DFT results

- trigonal Br2 Cl1 Tl3 in P-3m1: SCAN+rVV10 heat of formation -1.05 eV/atom
- orthorhombic Ba1 Ca2 Sn1 in Cmcm: WC (remark: doubtful: it includes the strain energy of another functional's geometry) heat of formation -0.49 eV/atom
- trigonal As1 Ga1 N3 Sc3 in P3m1: GGA-PBEsol heat of formation -1.07 eV/atom
- Ag2HgSnS2Se2 in Cm: PET-OMat-S (machine-learned potential) heat of formation -0.24 eV/atom